Computed values

According to PBE0-D3(BJ)/SMD//B3LYP-D4, the HCl-assisted oxidation by H2O2 in water of the Si-Ge bond in a SiH2(GeH3)-GeH3 cluster representing SiGe (3 extra waters included explicitly, relative to the preassociated etchant at 1 M, single-step oxidation path) (remark: this method missed its lab check; the change with temperature is unreliable; ωB97M-V's barriers for Ge and SiGe are far above those from measured etch rates) has a decadic logarithm of the Eyring–Polanyi rate per bond in s⁻¹ at 80 °C with the pre-formed etchant complex at 1 mol dm⁻³ of -6.5.
According to r²SCAN+rVV10, 2-atom Ni cluster supported on α-cristobalite SiO2(101) with a single-silanol density of 4.9 nm⁻² (remark: this method missed its lab check; reactions weren't searched for, so a lower one may exist) has an energy of a surface-bond-breaking form relative to the ground-state intact form of -1.95 eV.